DFT results

compound  symmetry  functional  result
HfNbMo  Amm2, No. 38  r2SCAN  ⟨q_Bader⟩(Hf) 1.24 e; ⟨q_Bader⟩(Nb) -0.27 e; ⟨q_Bader⟩(Mo) -0.97 e
MgCoP2O7  P-1, No. 2  r2SCAN+U  ⟨q_Bader⟩(Mg) 1.79 e; ⟨q_Bader⟩(Co) 1.49 e; ⟨q_Bader⟩(P) 3.89 e; ⟨q_Bader⟩(O) -1.58 e
MgPd3Sb2  C2/m, No. 12  r2SCAN  ⟨q_Bader⟩(Mg) 1.60 e; ⟨q_Bader⟩(Pd) -0.64 e; ⟨q_Bader⟩(Sb) 0.16 e
PdAgAu6  Amm2  r2SCAN  ⟨q_Bader⟩(Pd) 0.08 e; ⟨q_Bader⟩(Ag) 0.32 e; ⟨q_Bader⟩(Au) -0.07 e